Computed values

With transition-state theory on HSE06-D3(BJ)//r²SCAN+rVV10 with a CCSD(T) cluster correction, we obtain for the reaction H(g) + Cl* → HCl(g) (abstraction by a radical) at a surface Sn atom next to Ge on Ge(001)-(2×1):Cl (surface supercell of 2.56 nm²) (remark: r2SCAN+rVV10 missed its lab check on barriers) a log10 of the rate of crossing the barrier in s⁻¹ (from the gas at 1 Torr, per free site, 300 °C) of 5.1, a log10 of the rate of crossing the barrier in s⁻¹ (from the gas at 1 Torr, per free site, 400 °C) of 5.3 and a log10 of the rate of crossing the barrier in s⁻¹ (from the gas at 1 Torr, per free site, 500 °C) of 5.4. Calculations on the etch step (*Ge)2GeF2 + HCl(g) → (*Ge)GeClF2 + *GeH (HCl breaking the Ge-Ge back bond; once the site has reacted with 1 F2) on (2×1)-reconstructed Ge(100) surface with each dimer atom capped by a single F (in-plane cell area of 1.28 nm²) with transition-state theory on HSE06-D3(BJ)//r²SCAN+rVV10 with a ωB97M-V cluster correction (remark: r2SCAN+rVV10 missed its lab check on barriers) yield a log10 of the rate of crossing the barrier in s⁻¹ (from the gas at 1 Torr, per free site, 25 °C) of -25.6, a log10 of the rate of crossing the barrier in s⁻¹ (from the gas at 1 Torr, per free site, 250 °C) of -13.5, a log10 of the rate of crossing the barrier in s⁻¹ (from the gas at 1 Torr, per free site, 600 °C) of -6.9, a log10 of the rate constant of crossing the barrier in s⁻¹ (from the adsorbed state, 25 °C) of -20.0, a log10 of the rate constant of crossing the barrier in s⁻¹ (from the adsorbed state, 250 °C) of -6.0 and a log10 of the rate constant of crossing the barrier in s⁻¹ (from the adsorbed state, 600 °C) of 1.5. Calculations on the reaction O-H* + SbI3 → O-SbI2* + HI (first ligand exchange) on α-cristobalite SiO2(101) with 4.9 single silanols per nm² (1.63 nm² cell) with transition-state theory on HSE06-D3(BJ)//r²SCAN+rVV10 (remark: r2SCAN+rVV10 missed its lab check on barriers; a higher saddle may lie on the way; the products lie above the transition state) yield a log10 of the rate of crossing the barrier in s⁻¹ (from the gas at 1 Torr, per free site, 200 °C) of 0.4, a log10 of the rate of crossing the barrier in s⁻¹ (from the gas at 1 Torr, per free site, 300 °C) of 0.2, a log10 of the rate of crossing the barrier in s⁻¹ (from the gas at 1 Torr, per free site, 400 °C) of 0.1, a log10 of the rate constant of crossing the barrier in s⁻¹ (from the adsorbed state, 100 °C) of 0.4, a log10 of the rate constant of crossing the barrier in s⁻¹ (from the adsorbed state, 200 °C) of 2.9 and a log10 of the rate constant of crossing the barrier in s⁻¹ (from the adsorbed state, 300 °C) of 4.4. With transition-state theory on HSE06-D3(BJ)//r²SCAN+rVV10, we obtain for the etch step (*Ge)2(*GeH)Si(OH) + HBr(g) → (*Ge)(*GeH)SiBr(OH) + *GeH (HBr breaking the Si-Ge back bond) on (OH + H)/Si0.5Ge0.5(100) (one Si–OH and one Ge–H per dimer, alternate sides of the row) (reacting Si: initial d(Si-O) = 1.66 Å, d(Si-Ge) = 2.39, 2.39, 2.46 Å, 2.39 Å bond broken, 1.22 nm² supercell) (remark: r2SCAN+rVV10 missed its lab check on barriers; one random arrangement of the alloy) a log10 of the rate of crossing the barrier in s⁻¹ (from the gas at 1 Torr, per free site, 25 °C) of -4.1, a log10 of the rate of crossing the barrier in s⁻¹ (from the gas at 1 Torr, per free site, 250 °C) of -1.5, a log10 of the rate of crossing the barrier in s⁻¹ (from the gas at 1 Torr, per free site, 600 °C) of 0.0, a log10 of the rate constant of crossing the barrier in s⁻¹ (from the adsorbed state, 25 °C) of -1.7, a log10 of the rate constant of crossing the barrier in s⁻¹ (from the adsorbed state, 250 °C) of 4.4 and a log10 of the rate constant of crossing the barrier in s⁻¹ (from the adsorbed state, 600 °C) of 7.7. Calculations on the reaction NH3 → NH2* + H* (dissociative adsorption) on bare Au(111) (1.16 nm² cell) with transition-state theory on RPBE//r²SCAN+rVV10 (remark: r2SCAN+rVV10 missed its lab check on barriers) yield a log10 of the rate of crossing the barrier in s⁻¹ (from the gas at 1 Torr, per free site, 100 °C) of -24.9, a log10 of the rate of crossing the barrier in s⁻¹ (from the gas at 1 Torr, per free site, 200 °C) of -19.1, a log10 of the rate of crossing the barrier in s⁻¹ (from the gas at 1 Torr, per free site, 300 °C) of -15.2 and a log10 of the rate of crossing the barrier in s⁻¹ (from the gas at 1 Torr, per free site, 400 °C) of -12.5. With transition-state theory on HSE06-D3(BJ)//r²SCAN+rVV10 with a ωB97M-V cluster correction, we obtain for the etch step (*Si)2(*SiBr)SiBr + Cl2(g) → (*Si)2SiBrCl + *SiBrCl (Cl2 breaking the Si-Si dimer bond) on (2×1)-reconstructed Si(100) surface with each dimer atom capped by a single Br (in-plane cell area of 1.18 nm²) (remark: r2SCAN+rVV10 missed its lab check on barriers; a lower path may exist) a log10 of the rate of crossing the barrier in s⁻¹ (from the gas at 1 Torr, per free site, 25 °C) of -16.8, a log10 of the rate of crossing the barrier in s⁻¹ (from the gas at 1 Torr, per free site, 250 °C) of -8.5, a log10 of the rate of crossing the barrier in s⁻¹ (from the gas at 1 Torr, per free site, 600 °C) of -4.0, a log10 of the rate constant of crossing the barrier in s⁻¹ (from the adsorbed state, 25 °C) of -9.8 and a log10 of the rate constant of crossing the barrier in s⁻¹ (from the adsorbed state, 250 °C) of -0.6. Calculations on the reaction H2S(g) → SH* + H* (dissociative adsorption; SH goes to the In atom and H to the As atom) at a threefold atom at the trench's edge and the dimer atom that it bears (bare In and bare As) on clean β2(2×4)-reconstructed InAs(001) (surface supercell of 2.96 nm²) with transition-state theory on r²SCAN+rVV10 (remark: this method missed its lab check on barriers) yield a log10 of the rate of crossing the barrier in s⁻¹ (from the gas at 1 Torr, per free site, 400 °C) of 2.5, a log10 of the rate of crossing the barrier in s⁻¹ (from the gas at 1 Torr, per free site, 550 °C) of 2.5, a log10 of the rate of crossing the barrier in s⁻¹ (from the gas at 1 Torr, per free site, 700 °C) of 2.6, a log10 of the rate constant of crossing the barrier in s⁻¹ (from the adsorbed state, 400 °C) of 7.9, a log10 of the rate constant of crossing the barrier in s⁻¹ (from the adsorbed state, 550 °C) of 8.8 and a log10 of the rate constant of crossing the barrier in s⁻¹ (from the adsorbed state, 700 °C) of 9.3. With transition-state theory on HSE06-D3(BJ)//r²SCAN+rVV10, we obtain for the reaction H2S → SH* + H* (dissociative adsorption) on clean (110) surface of GaAs (surface supercell of 1.35 nm²) (remark: r2SCAN+rVV10 missed its lab check on barriers) a log10 of the rate of crossing the barrier in s⁻¹ (from the gas at 1 Torr, per free site, 200 °C) of 1.2, a log10 of the rate of crossing the barrier in s⁻¹ (from the gas at 1 Torr, per free site, 300 °C) of 1.4, a log10 of the rate of crossing the barrier in s⁻¹ (from the gas at 1 Torr, per free site, 400 °C) of 1.5, a log10 of the rate constant of crossing the barrier in s⁻¹ (from the adsorbed state, 100 °C) of -0.3, a log10 of the rate constant of crossing the barrier in s⁻¹ (from the adsorbed state, 200 °C) of 2.5 and a log10 of the rate constant of crossing the barrier in s⁻¹ (from the adsorbed state, 300 °C) of 4.3. With transition-state theory on r²SCAN+rVV10, we obtain for the reaction H2Se(g) → SeH* + H* (dissociative adsorption; SeH goes to the Al atom and H to the As atom) at two bonded surface atoms (bare Al and bare As) on clean (110)-oriented AlAs surface (simulation cell of area 1.36 nm²) (remark: this method missed its lab check on barriers) a log10 of the rate of crossing the barrier in s⁻¹ (from the gas at 1 Torr, per free site, 550 °C) of 4.5, a log10 of the rate of crossing the barrier in s⁻¹ (from the gas at 1 Torr, per free site, 700 °C) of 4.2, a log10 of the rate constant of crossing the barrier in s⁻¹ (from the adsorbed state, 400 °C) of 8.0, a log10 of the rate constant of crossing the barrier in s⁻¹ (from the adsorbed state, 550 °C) of 8.9 and a log10 of the rate constant of crossing the barrier in s⁻¹ (from the adsorbed state, 700 °C) of 9.6. With transition-state theory on RPBE//r²SCAN+rVV10, we obtain for the etch step (*N)SiF3 + HF(g) → *NH + SiF4(g) (HF breaking the last Si-N back bond; once the site has reacted with 2 HF) on amorphous Si3N4 functionalized with NH2 (4.3/nm²) and NH (4.3/nm²) (surface Si with pre-reaction bonds to F of 1.57, 1.58 and 1.59 Å and to N of 1.68 Å, of which the 1.68 Å one breaks, lateral cell area 1.16 nm²) (remark: r2SCAN+rVV10 missed its lab check on barriers; a higher saddle may lie on the way; its edge-sharing tetrahedra may be unusually reactive; one patch of a glass that a learned potential made; one site of one small amorphous model; the reference surface relaxed to a lower form; the surface is metastable, as it has a lower form) a log10 of the rate of crossing the barrier in s⁻¹ (from the gas at 1 Torr, per free site, 250 °C) of -11.8, a log10 of the rate of crossing the barrier in s⁻¹ (from the gas at 1 Torr, per free site, 600 °C) of -6.0, a log10 of the rate constant of crossing the barrier in s⁻¹ (from the adsorbed state, 25 °C) of -20.0, a log10 of the rate constant of crossing the barrier in s⁻¹ (from the adsorbed state, 250 °C) of -6.1 and a log10 of the rate constant of crossing the barrier in s⁻¹ (from the adsorbed state, 600 °C) of 1.3. With transition-state theory on RPBE//r²SCAN+rVV10, we obtain for the reaction InMe3 → InMe2* + Me* (dissociative adsorption) on W(110)-(2×1)-O surface (0.5 ML, threefold hollow sites) (surface supercell of 1.13 nm²) (remark: r2SCAN+rVV10 missed its lab check on barriers; a barrierless path may exist) a log10 of the rate of crossing the barrier in s⁻¹ (from the gas at 1 Torr, per free site, 400 °C) of -4.5. With transition-state theory on r²SCAN+rVV10, we obtain for the ligand transfer F* + HI → I* + HF, which hands I to a top Al atom (originally bonded to 6 F) on six-coordinate site of α-AlF3(01-12) (cell area 1.92 nm²) (remark: this method missed its lab check on barriers; a higher saddle may lie on the way; the barrier may be largely the molecule's release from another site; the products lie above the transition state) a log10 of the rate of crossing the barrier in s⁻¹ (from the gas at 1 Torr, per free site, 150 °C) of -0.9, a log10 of the rate of crossing the barrier in s⁻¹ (from the gas at 1 Torr, per free site, 250 °C) of -0.1, a log10 of the rate of crossing the barrier in s⁻¹ (from the gas at 1 Torr, per free site, 350 °C) of 0.4, a log10 of the rate constant of crossing the barrier in s⁻¹ (from the adsorbed state, 150 °C) of 0.2, a log10 of the rate constant of crossing the barrier in s⁻¹ (from the adsorbed state, 250 °C) of 2.7 and a log10 of the rate constant of crossing the barrier in s⁻¹ (from the adsorbed state, 350 °C) of 4.4.